First-principles data

Calculations on orthorhombic Sc4As3Se (space group Cmmm, orthorhombic) (constrained to the Sc4Sb3Se lattice) with DFT (r2SCAN) yield a density of states within about 0.2 eV of the Fermi level of 0.342 states/eV per atom.
Calculations on Sr2Au (space group Cmce) with v2-sregTM yield a density of states within about 0.2 eV of the Fermi level of 0.835 states/eV per atom.
Calculations on tetragonal Zr4TiZn (space group P4/mmm, tetragonal) with hybrid DFT (HSE06) yield a density of states within about 0.2 eV of the Fermi level of 1.005 states/eV per atom.
With hybrid DFT (HSE06), we obtain for tetragonal EuTi2Ir2 (space group I4/mmm, tetragonal) (constrained to the CaTi2Ir2 lattice) a density of states within about 0.2 eV of the Fermi level of 0.594 states/eV per atom, a spin polarisation near the Fermi level of 43.39 % and a largest spin moment on one atom of 6.952 μB.
With vdW-DF-cx, we obtain for SrCaLa2Rh (space group P4/mmm) a density of states within about 0.2 eV of the Fermi level of 0.998 states/eV per atom.
Calculations on ScZn2 (space group P-62m) with DFT (r2SCAN) yield a density of states within about 0.2 eV of the Fermi level of 0.429 states/eV per atom.
Calculations on tetragonal AgCuAl4 (space group P4/mmm, tetragonal) (constrained to the AgCuGa4 lattice) with DFT (LDA) yield a density of states within about 0.2 eV of the Fermi level of 0.249 states/eV per atom.
Calculations on tetragonal Nb3TiCN3 (space group P4mm, tetragonal) with hybrid DFT (HSE06) yield a density of states within about 0.2 eV of the Fermi level of 0.353 states/eV per atom.
With r2SCAN+SOC, we obtain for Hf2Ru6B (space group Fm-3m) a density of states within about 0.2 eV of the Fermi level of 1.125 states/eV per atom.
Calculations on tetragonal Ti2HfGa5 (space group I4mm, tetragonal) (constrained to the Sc2HfGa5 lattice) with hybrid DFT (HSE06) yield a density of states within about 0.2 eV of the Fermi level of 0.482 states/eV per atom.
Calculations on cubic perovskite BaMoO3 (space group Pm-3m) (+3.6% biaxial strain in the (001) plane, other dimensions held) with hybrid DFT (HSE06) yield a density of states within about 0.2 eV of the Fermi level of 0.360 states/eV per atom, an energy relative to the unstrained cell of 38.75 meV/atom and a mean in-plane stress, positive in tension of 12.35 GPa.
Calculations on tetragonal Ti2Co (space group I4/mcm, tetragonal) with hybrid DFT (HSE06) yield a density of states within about 0.2 eV of the Fermi level of 0.732 states/eV per atom.